hexagonal wurtzite Al0.86B0.14N(0001) slab between the N-terminated (111) surfaces of two VN electrodes shorted together, 8 cation planes thick, ordered alloy with zigzag chains of the rarer cation, rock-salt VN strained to fit the film, single domain, at the interface that the polarization points toward | r2SCAN+rVV10 (remark: not checked against measurements; an electrode reconstructed; an interface reacted) | Al(film)–N(electrode) contacts per unit interface area 12.6 per nm² | closest Al(film)···N(electrode) contact 1.91 angstrom | average contact length d_avg from aluminum in the film to nitrogen in the electrode 1.99 angstrom | Al(film)–V(electrode) contacts per unit interface area 16.1 per nm² | closest Al(film)···V(electrode) contact 2.92 angstrom | average contact length d_avg from aluminum in the film to vanadium in the electrode 3.11 angstrom